[HISS] Fe1 Pt2 Ta1 (100) (I4/mmm), 7.7 Å slab: theoretical electronic band gap = 0.0 eV
[PET-MAD-S 1.6 (machine-learned potential)] C1 Ge4 Sn5 (I-4): bulk elastic modulus = 62 GPa